Computed values

We ran r2SCAN on an In atom (bonded to 5 O; 3.04 Å from the defect) at an O vacancy (charge 0; the missing O was bonded to 3 In; nearest metals In at 1.9 Å, In at 2.0 Å, In at 3.0 Å, Zn at 3.3 Å and In at 3.6 Å) in low-density amorphous InGaZnO₄ (4.75 g/cm³) (remark: such values missed their lab check, which had only other elements; a learned potential made the glass) and found that its indium-115 quadrupolar coupling C_Q is 407 MHz and its asymmetry parameter of the nuclear quadrupole interaction is 0.20.